Simulation summary

GGA-PBEsol gives monoclinic SrCaFeN2 (C2/m) (remark: not the ground state) an average of the 4 shortest interatomic distances from the Sr site of 2.576 Å.